Simulation summary

Within r2SCAN+rVV10, TlYZnS3 in Cmcm is found to have a K$_{0}$ of 37 GPa.
Within r2SCAN+rVV10, LiBa$_{2}$ScSi$_{2}$ in P-4m2, #115 is found to have a K$_{0}$ of 38 GPa.
CoGeO3 in C2/c was studied in r2SCAN+U, where its K$_{0}$ equals 136 GPa.
Yb(OH)Cl in P6$_{3}$mc, #186 was studied in r2SCAN+rVV10, where its K$_{0}$ equals 52 GPa.